Computed values

At the DFT-PBEsol level, silver orthothiophosphate (Ag3PS4) (P-43m) (biaxially strained by +0.5% in the (111) plane) shows a strain energy E_s of 0.268 meV/atom and an average in-plane normal stress (+ tensile, − compressive) of 0.411 GPa.

At the SevenNet-0 (machine-learned potential) level, palladium monogermanide (PdGe) (P213) (with the lattice vectors of NiGe) shows a minimum optical phonon frequency ω_min at the Γ point (imaginary modes negative) of 81.79 cm⁻¹.